gaseous GaMe2(OH), name: hydroxodimethylgallium / binary-encounter-Bethe (BEB) theory on G0W0 levels//ωB97X-D3(BJ) (remark: not checked against measurements) / electron-impact ionization rate coefficient (Maxwellian electrons, kT = 2 eV): 2.1e-16 m³/s / electron-impact ionization rate coefficient (Maxwellian electrons, kT = 3 eV): 1.9e-15 m³/s / electron-impact ionization rate coefficient (Maxwellian electrons, kT = 5 eV): 1.4e-14 m³/s / electron-impact ionization rate coefficient (Maxwellian electrons, kT = 10 eV): 7.5e-14 m³/s
gaseous Cu(OH)(Me-amd), name: (N,N'-dimethylacetamidinato)(hydroxo)copper / binary-encounter-Bethe (BEB) theory on G0W0 levels//ωB97X-D3(BJ) (remark: not checked against measurements) / electron-impact ionization rate coefficient (Maxwellian electrons, kT = 2 eV): 5.9e-16 m³/s / electron-impact ionization rate coefficient (Maxwellian electrons, kT = 3 eV): 4.1e-15 m³/s / electron-impact ionization rate coefficient (Maxwellian electrons, kT = 5 eV): 2.5e-14 m³/s / electron-impact ionization rate coefficient (Maxwellian electrons, kT = 10 eV): 1.3e-13 m³/s
gaseous SbO2F, name: fluorodioxoantimony / binary-encounter-Bethe (BEB) theory on G0W0 levels//ωB97X-D3(BJ) (remark: not checked against measurements) / electron-impact ionization rate coefficient (Maxwellian electrons, kT = 2 eV): 7.5e-17 m³/s / electron-impact ionization rate coefficient (Maxwellian electrons, kT = 3 eV): 8.6e-16 m³/s / electron-impact ionization rate coefficient (Maxwellian electrons, kT = 5 eV): 7.1e-15 m³/s / electron-impact ionization rate coefficient (Maxwellian electrons, kT = 10 eV): 4.4e-14 m³/s
gaseous YO, name: yttrium monoxide / binary-encounter-Bethe (BEB) theory on G0W0 levels//ωB97X-D3(BJ) (remark: not checked against measurements) / electron-impact ionization rate coefficient (Maxwellian electrons, kT = 2 eV): 1.8e-15 m³/s / electron-impact ionization rate coefficient (Maxwellian electrons, kT = 3 eV): 7.4e-15 m³/s / electron-impact ionization rate coefficient (Maxwellian electrons, kT = 5 eV): 2.7e-14 m³/s / electron-impact ionization rate coefficient (Maxwellian electrons, kT = 10 eV): 8.5e-14 m³/s
gaseous NbI3, name: niobium triiodide / binary-encounter-Bethe (BEB) theory on G0W0 levels//ωB97X-D3(BJ) (remark: not checked against measurements) / electron-impact ionization rate coefficient (Maxwellian electrons, kT = 2 eV): 1.4e-15 m³/s / electron-impact ionization rate coefficient (Maxwellian electrons, kT = 3 eV): 9.2e-15 m³/s / electron-impact ionization rate coefficient (Maxwellian electrons, kT = 5 eV): 4.9e-14 m³/s / electron-impact ionization rate coefficient (Maxwellian electrons, kT = 10 eV): 2.1e-13 m³/s
gaseous SeCl2, name: selenium dichloride / binary-encounter-Bethe (BEB) theory on G0W0 levels//ωB97X-D3(BJ) (remark: not checked against measurements) / electron-impact ionization rate coefficient (Maxwellian electrons, kT = 2 eV): 3.4e-16 m³/s / electron-impact ionization rate coefficient (Maxwellian electrons, kT = 3 eV): 2.7e-15 m³/s / electron-impact ionization rate coefficient (Maxwellian electrons, kT = 5 eV): 1.7e-14 m³/s / electron-impact ionization rate coefficient (Maxwellian electrons, kT = 10 eV): 8.4e-14 m³/s
gaseous SiBrI2, name: bromodiiodosilyl radical / binary-encounter-Bethe (BEB) theory on G0W0 levels//ωB97X-D3(BJ) (remark: not checked against measurements) / electron-impact ionization rate coefficient (Maxwellian electrons, kT = 2 eV): 9.5e-16 m³/s / electron-impact ionization rate coefficient (Maxwellian electrons, kT = 3 eV): 6.9e-15 m³/s / electron-impact ionization rate coefficient (Maxwellian electrons, kT = 5 eV): 3.8e-14 m³/s / electron-impact ionization rate coefficient (Maxwellian electrons, kT = 10 eV): 1.7e-13 m³/s
gaseous WCp(CO)2, name: dicarbonyl(cyclopentadienyl)tungsten / binary-encounter-Bethe (BEB) theory on G0W0 levels//ωB97X-D3(BJ) (remark: not checked against measurements; a ground state's spin is unsure) / electron-impact ionization rate coefficient (Maxwellian electrons, kT = 2 eV): 1.5e-15 m³/s / electron-impact ionization rate coefficient (Maxwellian electrons, kT = 3 eV): 8.3e-15 m³/s / electron-impact ionization rate coefficient (Maxwellian electrons, kT = 5 eV): 4.1e-14 m³/s / electron-impact ionization rate coefficient (Maxwellian electrons, kT = 10 eV): 1.8e-13 m³/s
gaseous SiH2(thf), name: dihydrido(tetrahydrofuran)silicon / binary-encounter-Bethe (BEB) theory on G0W0 levels//ωB97X-D3(BJ) (remark: not checked against measurements) / electron-impact ionization rate coefficient (Maxwellian electrons, kT = 2 eV): 1.2e-15 m³/s / electron-impact ionization rate coefficient (Maxwellian electrons, kT = 3 eV): 6.5e-15 m³/s / electron-impact ionization rate coefficient (Maxwellian electrons, kT = 5 eV): 3.2e-14 m³/s / electron-impact ionization rate coefficient (Maxwellian electrons, kT = 10 eV): 1.4e-13 m³/s
gaseous ZnCl2(NMe3), name: dichloro(trimethylamine)zinc / binary-encounter-Bethe (BEB) theory on G0W0 levels//ωB97X-D3(BJ) (remark: not checked against measurements) / electron-impact ionization rate coefficient (Maxwellian electrons, kT = 2 eV): 4e-16 m³/s / electron-impact ionization rate coefficient (Maxwellian electrons, kT = 3 eV): 3.6e-15 m³/s / electron-impact ionization rate coefficient (Maxwellian electrons, kT = 5 eV): 2.5e-14 m³/s / electron-impact ionization rate coefficient (Maxwellian electrons, kT = 10 eV): 1.3e-13 m³/s
gaseous GeClBr, name: bromochlorogermylene / binary-encounter-Bethe (BEB) theory on G0W0 levels//ωB97X-D3(BJ) (remark: not checked against measurements) / electron-impact ionization rate coefficient (Maxwellian electrons, kT = 2 eV): 3.7e-16 m³/s / electron-impact ionization rate coefficient (Maxwellian electrons, kT = 3 eV): 3.1e-15 m³/s / electron-impact ionization rate coefficient (Maxwellian electrons, kT = 5 eV): 2e-14 m³/s / electron-impact ionization rate coefficient (Maxwellian electrons, kT = 10 eV): 9.4e-14 m³/s
gaseous borazine / binary-encounter-Bethe (BEB) theory on G0W0 levels//ωB97X-D3(BJ) (remark: not checked against measurements) / electron-impact ionization rate coefficient (Maxwellian electrons, kT = 2 eV): 2.4e-16 m³/s / electron-impact ionization rate coefficient (Maxwellian electrons, kT = 3 eV): 2.2e-15 m³/s / electron-impact ionization rate coefficient (Maxwellian electrons, kT = 5 eV): 1.6e-14 m³/s / electron-impact ionization rate coefficient (Maxwellian electrons, kT = 10 eV): 8.8e-14 m³/s
gaseous GaMe(iBu), name: isobutyl(methyl)gallium / binary-encounter-Bethe (BEB) theory on G0W0 levels//ωB97X-D3(BJ) (remark: not checked against measurements) / electron-impact ionization rate coefficient (Maxwellian electrons, kT = 2 eV): 8.9e-16 m³/s / electron-impact ionization rate coefficient (Maxwellian electrons, kT = 3 eV): 5.3e-15 m³/s / electron-impact ionization rate coefficient (Maxwellian electrons, kT = 5 eV): 2.9e-14 m³/s / electron-impact ionization rate coefficient (Maxwellian electrons, kT = 10 eV): 1.4e-13 m³/s
gaseous Si(OH)2(OEt), name: ethoxodihydroxosilicon / binary-encounter-Bethe (BEB) theory on G0W0 levels//ωB97X-D3(BJ) (remark: not checked against measurements) / electron-impact ionization rate coefficient (Maxwellian electrons, kT = 2 eV): 3.2e-16 m³/s / electron-impact ionization rate coefficient (Maxwellian electrons, kT = 3 eV): 2.5e-15 m³/s / electron-impact ionization rate coefficient (Maxwellian electrons, kT = 5 eV): 1.7e-14 m³/s / electron-impact ionization rate coefficient (Maxwellian electrons, kT = 10 eV): 9.1e-14 m³/s
gaseous RuH(hfac)(CO)2, name: dicarbonyl(hexafluoroacetylacetonato)hydridoruthenium / binary-encounter-Bethe (BEB) theory on G0W0 levels//ωB97X-D3(BJ) (remark: not checked against measurements) / electron-impact ionization rate coefficient (Maxwellian electrons, kT = 2 eV): 4.2e-16 m³/s / electron-impact ionization rate coefficient (Maxwellian electrons, kT = 3 eV): 3.6e-15 m³/s / electron-impact ionization rate coefficient (Maxwellian electrons, kT = 5 eV): 2.6e-14 m³/s / electron-impact ionization rate coefficient (Maxwellian electrons, kT = 10 eV): 1.6e-13 m³/s
gaseous MoO2Cl2(thf), name: dichlorodioxo(tetrahydrofuran)molybdenum / binary-encounter-Bethe (BEB) theory on Hartree-Fock orbitals with an ωB97M-V threshold (remark: not checked against measurements) / electron-impact ionization rate coefficient (Maxwellian electrons, kT = 2 eV): 2.1e-16 m³/s / electron-impact ionization rate coefficient (Maxwellian electrons, kT = 3 eV): 2.4e-15 m³/s / electron-impact ionization rate coefficient (Maxwellian electrons, kT = 5 eV): 2e-14 m³/s / electron-impact ionization rate coefficient (Maxwellian electrons, kT = 10 eV): 1.3e-13 m³/s